Simulation summary

With harmonic transition-state theory on RPBE//rev-vdW-DF2, we obtain for the reaction Ti(NH)F2* → Ti(NH)F* + F* on N/Ti-terminated TiN(100) a log10 of the forward rate constant in s⁻¹ (200 °C) of -4.9, a log10 of the forward rate constant in s⁻¹ (300 °C) of -1.9, a log10 of the forward rate constant in s⁻¹ (400 °C) of 0.3 and a log10 of the backward rate constant in s⁻¹ (300 °C, per site at unit coverages) of 6.6.
With harmonic transition-state theory on RPBE//rev-vdW-DF2, we obtain for the reaction Rh(cyclo[CCH2CH2CHCHCH2CH2CH])(Cp)* → Rh(Cp)* + cyclo[CCH2CH2CHCHCH2CH2CH]* on Rh(211) (remark: the barrier may be far too high, as the path may not begin at the reactant's lowest pose; only an estimate, as no saddle converged) a log10 of the forward rate constant in s⁻¹ (200 °C) of -0.2, a log10 of the forward rate constant in s⁻¹ (300 °C) of 2.1, a log10 of the forward rate constant in s⁻¹ (400 °C) of 3.7 and a log10 of the backward rate constant in s⁻¹ (300 °C, per site at unit coverages) of -1.7.